DFT results

tetragonal In2ZnNb (P4/mmm) by PBEsol -> density of states within about 0.2 eV of the Fermi level 0.732 states/eV per atom, mean Fermi velocity 3.994 10⁵ m/s, shear modulus (Hill average) 41.51 GPa, Young's modulus (Hill average) 110.8 GPa, elastic constant C11 145.1 GPa, elastic constant C12 83.59 GPa
tetragonal BiMgBaF (P4/nmm), -1% biaxial strain in the (001) plane by r2SCAN+D3(BJ) (remark: without LO-TO splitting) -> highest zone-center phonon 279 cm-1
trigonal Cd3Hg3S5Se (P3m1) by PET-OMAD-S (machine-learned potential) -> bulk modulus 57 GPa
triclinic BiPb2Zn2AsSb2 (P1) by PET-MAD-S 1.6 (machine-learned potential) -> bulk modulus 44 GPa